AuAg3 (space group C2/m), (010) surface, 7.2 Å film
functional: HSE06
density of states within about 0.2 eV of the Fermi level: 0.232 states/eV per atom